Calculated properties

SnGe$_2$SiO$_8$ [Pmmm, orthorhombic] | GGA-PBE (remark: doubtful: the cell and its end members may not have kept one structure) | mixing enthalpy with respect to Pmmm Ge$_3$SiO$_8$ and Pmmm Sn$_3$SiO$_8$ 58.55 meV atom⁻¹